DFT results

Task: estimate the ωB97M-V//ωB97X-D3(BJ) result for the gas-phase oxygen transfer WO2Cl2 + CO → WOCl2 + CO2.
Answer: Eckart tunneling factor at the highest transition state (100 °C, singlet path) 1, Eckart tunneling factor at the highest transition state (200 °C, singlet path) 1, Eckart tunneling factor at the highest transition state (300 °C, singlet path) 1 and Eckart tunneling factor at the highest transition state (400 °C, singlet path) 1

Task: estimate the rev-vdW-DF2 result for N(CH3)2 adsorbed on Si-terminated TiSi(210) (axes b < c < a).
Answer: net Bader charge on the adsorbate -0.74 e, work function change on adsorption (one adsorbate per 0.97 nm²) -0.65 eV and highest harmonic wavenumber of the adsorbate 3022 cm-1

Q: What does r2SCAN+rVV10 give for wurtzite AlN with Zn on 12.5% of the cation sites and Si on 12.5% of the cation sites (stress-free, one quasi-random Al36Zn6Si6N48 cell, uniform polarization reversal through the layered hexagonal structure)?
A: The volume per cation site (at the transition state) is 19.55 Å³, the c/a ratio (at the transition state) is 1.273 and the calculated band gap (at the transition state) is 2.62 eV.

Task: estimate the LAK result for hexagonal niobium diboride (remark: not checked against measurements).
Answer: Fermi surface area summed over both spins 51.2 Å⁻², mean Fermi velocity 9.34 ×10⁵ m/s and density of states at the Fermi level 0.330 states/(eV atom)